Simulation summary

Calculations on Pd_Y in YAl3N4 (yttrium aluminum nitride) (Cm) (alloy with an ordered atomic arrangement) with G₀W₀@r²SCAN + r²SCAN relaxation energies (remark: less sure for a partly filled d or f shell; a charge may not be stable; an unsure finite-size correction; the carriers may be the host's own; the host's gap may be too narrow; not converged with the cell's size; not checked against measurements) yield a transition level ε(3+/2+) measured from the VBM of 0.11 eV.
With ωB97X-D3(BJ), we obtain for the metathesis reaction AlH(CH3)Cl + AlH3 → AlH2Cl + AlH2(CH3) in the gas phase an entropy of reaction at 298 K and 1 bar of 8.1 J/(mol K) and a zero-point energy correction to the reaction enthalpy of 0.9 kJ mol⁻¹.
With r²SCAN on r²SCAN+rVV10 geometries, we obtain for an N atom (in C4H12N2Sn; bonded to 2 C and Sn; one of 2 alike) of the adsorbed product of the step O-H* + O-Sn(NMe2)3* → (O)2Sn(NMe2)2* + HNMe2 (earlier: Sn(NMe2)4 binds at O-H and loses NMe2 as HNMe2) on OH-terminated β-Ga2O3(010) with 5.8 terminal and 5.8 bridging hydroxyls per nm² (adsorbed at a surface density of 0.73 × 10¹⁴ per cm²) (remark: the product may have lower forms) a ground-state Bader charge of N of -1.26 e, a Bader atomic charge q(N) in the core-hole final state, hole charge counted of -1.18 e, a Bader electron gain ΔN of the adsorbate in response to core ionization (overestimates the transferred charge) of 0.19 and a range (max − min) of N 1s shifts over like atoms in the initial-state approximation of 0.19 eV.
With HISS, we obtain for H_i in the interfacial region of SiO2 on Si(111) (amorphous SiO2 layer, 0.1 Å away from interface 1, bonded to 2 silicon atom(s) when the charge is +1 and 1 when it is -1) (remark: one site in one model; a metastable level in HSE06; its rebonding leaves an atom further out short of a bond; the same calculation in HSE06 missed its lab check) a Fermi energy relative to the Si VBM at which charge states 0 and -1 are equally stable of 0.80 eV.
With r2SCAN, we obtain for interstitial O near the interface of amorphous HfO2 on amorphous InGaZnO4 (5.9 Å into the amorphous InGaZnO4 from interface 2, bonded to 1 In + 1 O + 1 Zn at charge 0, bonded to 1 Ga + 1 In + 1 Zn at charge -2) (remark: one site in one model; shallow levels aren't counted; its depth differs with its charge) a stable defect charge at EF − EV = 0, with EV that of a-InGaZnO4 of 0.00 e and a thermodynamically stable charge state for EF at the a-InGaZnO4 CBM of -2 e.
With harmonic transition-state theory on optB88-vdW//rev-vdW-DF2, we obtain for the reaction Al(dmap)(CH3)2* → Al(CH3)2* + dmap* on Al/Cu-terminated η2-CuAl(001) (axes b < c < a) (dmap: 1-dimethylamino-2-propoxide) (remark: the same calculation in rev-vdW-DF2 missed its lab check on barriers; the barrier may be too low, as DFT didn't follow the whole path) a log10 k_fwd (s⁻¹) at 200 °C of 2.9, a log10 k_fwd (s⁻¹) at 300 °C of 4.7, a log10 k_fwd (s⁻¹) at 400 °C of 6.0, a 300 °C reverse rate constant per site at unit coverages, log10(k/s⁻¹) of 6.0 and a log₁₀ of the surface reaction probability per collision from the gas phase at 300 °C of 0.0.
With DD-RSH-CAM, we obtain for Pt_i in cubic GaSb (remark: a lower state may be missing; a further charge may be stable; this method missed its lab check) an only thermodynamically stable charge state of 0.00 e.
With HSE06, we obtain for Os on Ga's site in wurtzite GaN (P63mc) (charge +3, spin 1, about C3v symmetry, nucleus: Ga with 4 N at 1.91 to 2.07 Å, 3.27 Å from the atom with the most spin, mean of 6 alike) (remark: the isotropic part lacks core polarization) an isotropic hyperfine parameter a(⁶⁹Ga) of 15.0 MHz and an anisotropic part (A∥ − a_iso)/2 of the ⁶⁹Ga hyperfine interaction of 3.66 MHz.
With r2SCAN, we obtain for an O atom (bonded to 2 Ga and 1 Zn; 3.98 Å from the defect) at an O vacancy (charge +2; the missing O was bonded to 2 Ga and 1 Zn; nearest metals Zn at 2.8 Å, Ga at 2.9 Å, Ga at 3.0 Å, Zn at 3.0 Å and Ga at 3.3 Å) in amorphous Ga-Zn-O with Ga:Zn = 1:2 (remark: such values missed their lab check; a learned potential made the glass; includes a lasting rearrangement of the glass) a nuclear quadrupole coupling constant C_Q of ¹⁷O of 5.64 MHz and an electric field gradient asymmetry parameter of 0.49.
Calculations on gaseous TiH(iPr)3 (name: hydridotriisopropyltitanium) with ωB97X-D3(BJ) yield a Ti(center)–H(ligand) distance of 1.738 Å, a smallest titanium–carbon internuclear separation (central atom to ligand) of 2.047 Å, a longest Ti–C distance from the central atom to a ligand of 2.057 Å, a minimum bond angle θ(C–Ti–C) of 107 °, a maximum C-Ti-C angle of 111 ° and a smallest carbon–titanium–hydrogen angle of 108 °.
With TASK, we obtain for V_O defect in the interface region of HfSiO4 on Si(001) (7.4 Å into amorphous HfSiO4 from interface 2 = lower (001) Si face against HfSiO4, 1 Hf + 1 Si coordinated site) (remark: one site in one model; shallow levels aren't counted; a lower structure may be missing) a q(EF = E_VBM), Si of 2 e and a thermodynamically stable charge state for EF at the Si CBM of 0.00 e.
Calculations on As_Ge-V_Ge in diamond-cubic Ge (at the measured lattice, charge 0, spin 1/2, about Cs symmetry, nucleus: Ge with 4 Ge at 2.44 to 2.48 Å, 2.48 Å from the atom with the most spin, mean of 2 alike) with DD-PBE0 on HSE06 geometries (remark: probably depends on the cell's size; sensitive to the k-mesh; rough, as it's sensitive to the k-mesh; the isotropic part lacks core polarization) yield an isotropic component of the germanium-73 hyperfine tensor of -6.92 MHz and a b(⁷³Ge) (hyperfine tensor with A∥ = a + 2b) of -2.09 MHz.
Calculations on an O atom (bonded to 3 In; 2.54 Å from the defect) at an O vacancy (charge 0; the missing O was bonded to 2 In and 1 Ga; nearest metals Ga at 1.4 Å, In at 2.0 Å, In at 2.0 Å, Ga at 3.1 Å and Zn at 3.1 Å) in low-density a-InGaZnO4 model with ρ = 4.75 g·cm⁻³ with r2SCAN (remark: not checked against measurements; a learned potential made the glass; with the core hole its sign may differ) yield an initial-state O 1s binding energy relative to the average for oxygen in the defect-free film of -0.11 eV and an initial-state contribution to the O 1s binding energy shift, referenced to the same atom with no defect present of 0.10 eV.
Calculations on Zn_i in BiSbTe3 (P2/m) (alloy with an ordered atomic arrangement) with HSE06 (remark: an unsure finite-size correction; a lower state may be missing; spin-orbit coupling matters here, and is left out; this method missed its lab check) yield a transition level ε(2+/0) measured from the VBM of 0.42 eV and a transition level ε(2+/0) measured down from the CBM of 0.22 eV.
With r2SCAN, we obtain for Mg substituting for Ir at the Σ5 (310)[001] symmetric tilt grain boundary in CsCl-type IrAl (one solute atom per 0.85 nm²) (remark: not checked against measurements) a min E_seg vs. substitutional solute in bulk IrAl (E_seg < 0: segregation favored) of -1.05 eV.
With DD-r²SCAN, we obtain for V_Al-V_N in wurtzite AlN (total magnetization (μB): 1 for q = +1, 0 for q = 0, metastable minimum for q = 0) (remark: such values missed their lab check) a structural relaxation energy of the q = +1 state from the atomic positions of the q = 0 state of 0.81 eV, an electron–phonon coupling strength (Huang–Rhys factor) in charge state +1, from the geometry of charge state 0 of 12, an accepting-mode phonon energy ħΩ for charge state +1, along the +1/0 configuration coordinate of 58 meV, a structural relaxation energy of the q = 0 state from the atomic positions of the q = +1 state of 0.87 eV, an electron–phonon coupling strength (Huang–Rhys factor) in charge state 0, from the geometry of charge state +1 of 13 and an accepting-mode phonon energy ħΩ for charge state 0, along the +1/0 configuration coordinate of 62 meV.